We ran r2SCAN+rVV10 on orthorhombic Ca1 P2 Sr2 (space group Ibam) and found that its number of electrons in occupied 3p states per P atom is 4.9 and its DOS-weighted average of E − E_VBM over occupied P 3p states is -1.17 eV.
We ran r²SCAN on Sr2Ir(OH)8 (space group P21/c) and found that its conduction-band effective mass is 12.00 m_e.
When tetragonal Bi2 Cu2 O4 Se2 Sr1 (space group I4/mmm) is calculated with r2SCAN+rVV10, the lightness (L*) is 48, the CIELAB a* is -9, the b* coordinate in CIELAB colour space is 1 and the colour coordinate C* (CIELAB) is 9.
We ran r²SCAN on orthorhombic Ni2 Sn1 Ti2 (space group Cmmm) and found that its λ_dip (reflectance) is 520 nm and its reflectivity at the dip is 51 %.